Computed values

- reaction MoH2Cp2* → MoHCp2* + H* on Mo(110) precovered with 11.4 NH per nm², 1.75 nm² cell: RPBE//rev-vdW-DF2 (remark: it binds differently on the clean surface) TS energy shift, covered minus clean surface, gas-referenced 5.15 eV
- reaction Ru(acac)3* → Ru(CH3C(O)CHC(CH2)O)(acac)2* + H* on Ru(0001) precovered with 12.6 Si per nm², 1.59 nm² cell, acac: acetylacetonate: rev-vdW-DF2 (remark: this method missed its lab check on clean surfaces' barriers; the layer has a lower arrangement that the search missed; the barrier may be far too high, as the path may not begin at the reactant's lowest pose; the surface itself rearranges; the layer rearranges into a lower form than its reference; the search may have missed a lower arrangement of the layer; only an estimate, as no saddle converged; it binds differently on the clean surface) TS energy shift, covered minus clean surface, gas-referenced 2.50 eV